Calculated properties

gas-phase negative ion formation via e⁻ + GeCl3(O2CH) → GeCl2(O2CH) + Cl⁻ | CCSD(T)//ωB97X-D3(BJ) (remark: not checked against measurements) | thermochemical onset at 0 K 0.34 eV
non-crystalline TiSi2O6, one Ne atom, at rest in the lowest-energy site of one cell, centered 2.91 Å from the nearest atom of the pristine glass, shortest contact Ne–O 3.11 Å | r2SCAN+rVV10 (remark: a learned potential made the glass; bonds of the glass change; counted from a lower form of the glass) | guest harm. vib. freq. (highest, glass fixed) 70 cm-1 | guest harm. vib. freq. (2nd highest, glass fixed) 50 cm-1 | 3rd highest harmonic frequency of the guest (host atoms fixed) 50 cm-1